Crystal & Space group & Theory & Calculated band gap [eV] \\
\hline
NaPb4CuTe5 & I-4 & r²SCAN & 1.30 \\